Computed values

DFT-PBEsol run on L11 NiCu, (11-20)-oriented surface, 4.9 Å thick layer (remark: doubtful) finished: net magnetic moment = 0.2 μB/atom
GFN1-xTB (tight binding) run on GeSi7 [R3m], antimony-on-germanium substitution, substitution level 1/4 finished: theoretical widest gap near the Fermi level = 0.238 eV, theoretical gap between filled and empty levels = 0.000 eV